Task: estimate the HSE06 on r2SCAN geometries result for an O atom (bonded to 2 Ga and 2 Zn; 2.57 Å from the defect) at an O vacancy (charge +2; the missing O was bonded to 1 In, 1 Ga and 2 Zn; nearest metals Zn at 2.1 Å, Zn at 2.3 Å, In at 2.4 Å, Ga at 2.4 Å and Zn at 3.3 Å) in non-crystalline In–Ga–Zn oxide with [In]:[Ga]:[Zn] = 2:1:3 (remark: such values missed their lab check; a learned potential made the glass).
Answer: NQCC C_Q for ¹⁷O -3.44 MHz

Task: estimate the r2SCAN result for an O atom (bonded to 1 In and 2 Ga; 3.79 Å from the defect) at interstitial H (charge -1; as a hydroxyl; nearest metals Ga at 2.5 Å, Ga at 2.6 Å, In at 2.9 Å, In at 3.1 Å and Ga at 3.3 Å) in amorphous oxide of In and Ga in the atomic ratio 1:2 (remark: such values missed their lab check; a learned potential made the glass; it may ionize in a larger cell; metals trap two of the electrons, and in HSE06 such forms are almost never as stable as charge +1).
Answer: NQCC C_Q for ¹⁷O 4.19 MHz and electric-field-gradient (EFG) asymmetry η 0.41

Q: What does r2SCAN give for an O atom (bonded to 3 In and 1 Ga; 3.56 Å from the defect) at an O vacancy with one H 2.6 Å away (charge -1; as H on metal; the missing O was bonded to 3 In; the metals nearest to the vacant site are In at 1.7 Å, In at 1.8 Å, In at 2.3 Å, In at 3.1 Å and Ga at 3.4 Å) in non-crystalline In–Ga–Zn oxide with [In]:[Ga]:[Zn] = 2:1:1 (remark: such values missed their lab check; a learned potential made the glass; it may ionize in a larger cell; metals trap two of the electrons, and in HSE06 such forms are almost never as stable as charge +1)?
A: The NQCC C_Q for ¹⁷O is 1.97 MHz and the electric-field-gradient (EFG) asymmetry η is 0.04.

Task: estimate the r2SCAN result for an O atom (bonded to 3 Ga; 3.66 Å from the defect) at an O vacancy holding one H (charge -1; as H on metal; the missing O was bonded to 1 In, 1 Ga and 1 Zn; nearest metals Ga at 1.6 Å, Zn at 1.7 Å, In at 2.5 Å, Zn at 3.2 Å and Ga at 3.2 Å) in amorphous In-Ga-Zn oxide (In:Ga:Zn = 1:2:1) (remark: such values missed their lab check; a learned potential made the glass; metals trap two of the electrons, and in HSE06 such forms are almost never as stable as charge +1).
Answer: NQCC C_Q for ¹⁷O 5.33 MHz and electric-field-gradient (EFG) asymmetry η 0.51

Q: What does HSE06 on r2SCAN geometries give for an O atom (bonded to 3 In and 1 Zn; 3.26 Å from the defect) at an O vacancy with one H 2.8 Å away (charge -1; as H on metal; the missing O was bonded to 3 In; the metals nearest to the vacant site are In at 1.6 Å, In at 1.8 Å, In at 2.3 Å, In at 3.2 Å and Ga at 3.6 Å) in non-crystalline In–Ga–Zn oxide with [In]:[Ga]:[Zn] = 3:1:1 (remark: such values missed their lab check; a learned potential made the glass; it may ionize in a larger cell; metals trap two of the electrons, and in HSE06 such forms are almost never as stable as charge +1)?
A: The NQCC C_Q for ¹⁷O is 2.45 MHz.

Task: estimate the r2SCAN with semicore states result for an O atom (bonded to 2 Ga and 1 Zn at 1.81 to 2.03 Å) in amorphous oxide of Ga and Zn in the atomic ratio 2:1 (melt-quench model no. 4, without defects) (remark: such values missed their lab check; a learned potential made the glass).
Answer: NQCC C_Q for ¹⁷O 4.95 MHz

Task: estimate the LAK on r2SCAN geometries result for an O atom (bonded to 1 Ga and 3 Zn; 2.73 Å from the defect) at interstitial H (charge +1; as a hydroxyl; nearest metals Zn at 2.4 Å, Zn at 2.4 Å, Zn at 2.7 Å, In at 2.8 Å and Ga at 2.9 Å) in low-density a-InGaZnO4 (ρ = 5.24 g/cm³) (remark: such values missed their lab check; a learned potential made the glass; includes a lasting rearrangement of the glass).
Answer: NQCC C_Q for ¹⁷O -2.40 MHz

Task: estimate the LAK on r2SCAN geometries result for an O atom (bonded to 3 In and 1 Zn; to 4 In without the defect; 3.26 Å from the defect) at interstitial H (charge -1; as H on metal; nearest metals Zn at 1.6 Å, Zn at 1.9 Å, In at 2.2 Å, Zn at 3.0 Å and In at 3.4 Å) in amorphous In-Zn oxide (In:Zn = 1:2) (remark: such values missed their lab check; a learned potential made the glass; usually not the lowest form at this charge).
Answer: NQCC C_Q for ¹⁷O 2.07 MHz